According to HSE06, monoclinic LaTaO4 has a calculated least direct gap of 5.17 eV.
At the r2SCAN+rVV10 level, the (111) surface of YFe2SiC [Cmcm] shows a surface energy of 2.35 J/m².
According to r2SCAN+rVV10, the (102) surface of BiCuOS [P4/nmm] has an ionization energy of 4.10 eV.
At the RPBE level, the (010) surface of Hf4Ir2In5 [Pbam] (slab: large) shows an adsorption energy of C by RPBE of 2.683 eV, an adsorption energy of CH3 by RPBE of 0.46 eV and an adsorption energy of C less that of CH3 by RPBE of 2.22 eV.